## Os2Al3 [#139], ideal stoichiometry
RPBE + transition-state theory with r2SCAN vibrations results
remark: the same calculation in r2SCAN missed its lab check on diffusion in compounds; a lower path may exist; uses lower magnetic states in which it wasn't relaxed
local Arrhenius slope −kB ∂ln D/∂(1/T) at 300 °C for net-transport, non-tracer D of Os along c: 5.40 eV
log10 of the mass-transport (non-tracer) diffusion coefficient of Os along the c axis in cm²/s at 100 °C: -73.2
log10 of the mass-transport (non-tracer) diffusion coefficient of Os along the c axis in cm²/s at 300 °C: -48.0
log10 of the mass-transport (non-tracer) diffusion coefficient of Os along the c axis in cm²/s at 400 °C: -40.9